First-principles data

Compound & Symmetry & System & Method & Remark & Result \\
\hline
tantalum heminitride & P-31m & aluminum at the nitrogen position, most stable of the symmetry-inequivalent sites & optB86b-vdW on r2SCAN geometries & not checked against measurements & heat of solution of aluminum (references: bulk Al, N2) 7.29 eV \\
a-HfO2 & - & one N2 molecule, most stable location in one simulation box, center-to-nearest-atom distance in undisturbed glass: 2.47 Å, shortest contact: N···O 2.50 Å & rev-vdW-DF2 on r2SCAN+rVV10 geometries & not checked against measurements; a learned potential made the glass; for the intact gas, which may also react with the glass & incorporation energy relative to the isolated gas species (negative if bound) 0.64 eV \\
interstitial Zn atom in phosphosilicate glass with P/Si ratio 1/8 & - & charge state 0, averaged over the lowest-energy site in each cell & r2SCAN+rVV10 on r2SCAN geometries & not checked against measurements; the glass is a bond-switching model & solution energy relative to bulk Zn 1.07 eV; insertion energy relative to an isolated Zn atom -0.62 eV \\
Ta & Im-3m & F trapped at a vacancy, F next to 5 Ta, including the vacancy's formation, F taken from HF with release of H2 & PBEsol on rescaled r2SCAN geometries & not checked against measurements & E_sol (no ZPE) 2.60 eV; heat of solution with the ZPE correction calculated in r2SCAN 2.53 eV \\